First-principles data

Formula & Space group & Case & Method & Remark & EA [eV] & experiment \\
\hline
WSSe & - & 2D form & PBEsol & doubtful & 3.97 & - \\
cristobalite silicon(IV) oxide & P4$_{1}$2$_{1}$2, no. 92 & (001) surface, t$_{film}$ = 8.8 Å & PBE+D3(BJ) & - & 4.50 & SiO2 (amorphous): electron affinity = 0.9 eV (298 K) \\
SrH$_{2}$ (strontium dihydride) & - & (001) thin film, t ≈ 14 Å, outermost H atoms replaced with F & PBEsol & - & 1.13 & - \\
laurionite-type HPbOBr & - & (100) surface, t$_{film}$ = 10.9 Å & LAK & - & 3.45 & - \\
BiTaTe4 & Pmn21 & (100) surface, 7.8 Å film & PW91 & - & 4.17 & - \\
3R-silver indium oxide & - & (11$\bar{2}$0) surface, t$_{film}$ = 9.8 Å & HSEsol & - & 4.19 & - \\
CdZn$_{2}$SSe$_{2}$ & Cm, no. 8 & (010) surface, t$_{film}$ = 4.1 Å & LDA & - & 3.76 & - \\
InGaSe$_{2}$ & P6$_{3}$mc, no. 186 & 2D form, 3-layer & HSE06@PBE & doubtful & 4.14 & - \\